- trigonal In2Pd2Sc [#164]: DFT (r2SCAN) volumetric mass density 8.13 g/cc, cohesive energy per atom 4.15 eV/atom, density of states at the Fermi level 0.321 per eV per atom
- hexagonal Ga2InNi3 [#191]: DFT (r2SCAN) volumetric mass density 8.06 g/cc, E_hull (compound itself excluded from the hull) -1 meV atom⁻¹, cohesive energy per atom 4.02 eV/atom, density of states at the Fermi level 0.45 per eV per atom